DFT results

H_fcc/Ru(0001) at θ_H = 1, surface Ru atom (bonded to 4 H and 9 Ru, and to Si of the adsorbate; 0.3 Å above the adsorbate-free surface's top heavy atom; one of 2 alike) beside intact adsorbed SiH3(NEt2), coverage 0.99 per nm²
functional: r2SCAN ΔSCF on r2SCAN+rVV10 geometries
remark: its lab check passed, but had no case like this
Ru 3d5/2 binding energy (referenced to the Fermi level, calibrated to one measured line): 279.98 eV
XPS chemical shift of Ru 3d5/2 from the substrate component: -0.01 eV
initial-state Ru 3d5/2 chemical shift referenced to the substrate signal: -0.14 eV
Ru 3d5/2 final-state shift vs. the substrate line: 0.13 eV